Simulation summary

formula; case; functional; remark; result
rutile TiO₂ with 1 Ti replaced by Y and 1 by P in a supercell of 16 formula units; minimum-energy configuration among those examined, symmetry P1, at zero applied stress; HSE06 on r2SCAN+rVV10 geometries; "not checked against measurements; the rutile cell can't hold a distortion that may lower it"; calculated band gap 3.60 eV
polar orthorhombic (Pca21) ZrO2 with Ti on 12.5% of the cation sites; clamped to the polar phase's (001) plane at 0% biaxial strain, in its own lowest orientation, one quasi-random Zr28Ti4O64 cell; LDA; not checked against measurements; calculated band gap (counting any defect levels) 2.96 eV
Gd/Si co-doped HfO₂ (12.5/6.25 cat.%, antipolar o-phase, Pbca) with 3.12% of its O sites vacant for charge balance; zero stress, one Hf₂₆Gd₄Si₂O₆₂ special quasirandom structure (SQS); HSE06 on r2SCAN+rVV10 geometries; "not checked against measurements; 4f levels left out"; calculated band gap (counting any defect levels) 5.57 eV
Hf₀.₅Zr₀.₅O₂:(Y,Ta) in the polar Pca2₁ phase, on 6.25% and 6.25% of cation sites respectively; on a (001) polar-phase template at +2% epitaxial strain, in its own energetically favored orientation, one Hf₁₄Zr₁₄Y₂Ta₂O₆₄ quasirandom configuration; r2SCAN; not checked against measurements; calculated band gap (counting any defect levels) 4.23 eV
ZrO₂ in the tetragonal P42/nmc structure with Sr replacing 6.25% of the cations, charge-balanced by vacancies on 3.12% of the O sites; on a (111) polar-phase template at -2% epitaxial strain, in its own energetically favored orientation, one Zr₃₀Sr₂O₆₂ quasirandom configuration; HSE06 on r2SCAN+rVV10 geometries; not checked against measurements; calculated band gap (counting any defect levels) 5.60 eV
Hf₀.₅Zr₀.₅O₂:(Ba,W) in the polar Pca2₁ phase, on 3.12% and 3.12% of cation sites respectively; zero stress, one Hf₁₅Zr₁₅BaWO₆₄ special quasirandom structure (SQS); HSE06 on r2SCAN+rVV10 geometries; not checked against measurements; calculated band gap (counting any defect levels) 3.68 eV
an α-In2Se3-type monolayer of Ga2SSe2 (S-Ga-Se-Ga-Se from the bottom); relaxed from a polar start, fourfold metal below and sixfold above; HSE06 on r2SCAN+rVV10 geometries; not checked against measurements; calculated band gap 1.53 eV
wurtzite GaN alloyed with Zn and Mo at 37.5% and 12.5% of the cation sites, respectively; cell relaxed to zero stress, single Ga₂₄Zn₁₈Mo₆N₄₈ SQS, lowest-energy polarization inversion path found with no imposed uniformity, 48 f.u.; HSE06 on r2SCAN+rVV10 geometries; "a structure wasn't relaxed in its final electronic state; a structure has almost no gap, so the k-mesh may be too coarse"; calculated band gap (at the transition state) 0.45 eV
Sr/Mo co-doped tetragonal ZrO₂ (P42/nmc) with 3.12% Sr and 3.12% Mo on the cation sites; zero stress, one Zr₃₀SrMoO₆₄ special quasirandom structure (SQS); HSE06 on r2SCAN+rVV10 geometries; not checked against measurements; calculated band gap (counting any defect levels) 3.74 eV
rutile TiO₂ with 1 Ti replaced by Ga and 1 by P in a supercell of 16 formula units; minimum-energy configuration among those examined, symmetry P1, at zero applied stress; DD-PBE0 on r2SCAN+rVV10 geometries; "not checked against measurements; the rutile cell can't hold a distortion that may lower it"; calculated band gap 3.33 eV
HfO₂ in the orthorhombic Pbcn structure with 6.25% Ba on the cation sublattice and 3.12% charge-compensating vacancies on the O sublattice; on a (111) polar-phase template at +2% epitaxial strain, in its own energetically favored orientation, one Hf₃₀Ba₂O₆₂ quasirandom configuration; HSE06 on r2SCAN+rVV10 geometries; not checked against measurements; calculated band gap (counting any defect levels) 5.90 eV
CuInP₂S₆-type monolayer of CuYP₂Se₆; dipole-up state, relaxation started from a polar geometry; r2SCAN+rVV10; "not checked against measurements; another form is lower than the polar one"; calculated band gap 1.70 eV
a 5-layer stack of MoSe2 in AbA BcB CaC BcB AbA stacking; sites lettered from the bottom, anions in capitals; HSE06 on r2SCAN+rVV10 geometries; not checked against measurements; calculated band gap 1.50 eV
Li/V co-doped zinc-blende AlN (12.5% Li and 12.5% V, as fractions of cation sites); zero stress, one Al₃₆Li₆V₆N₄₈ special quasirandom structure (SQS); HSE06 on r2SCAN+rVV10 geometries; this method missed its lab check; calculated band gap (counting any defect levels) 0.93 eV
bilayer of H-MoSTe (Te-Mo-S from the bottom) on H-MoSTe (S-Mo-Te from the bottom) in AbA BcB stacking; stacking listed bottom to top, anions in uppercase; rev-vdW-DF2; not checked against measurements; calculated band gap 0.93 eV
bilayer of α-In2Se3-type Al2Te3 (fourfold side down) in AbBcA BcCaB stacking; stacking listed bottom to top, anions in uppercase; optB86b-vdW; "not checked against measurements; rough, as the gap is nearly or fully closed"; calculated band gap 0.03 eV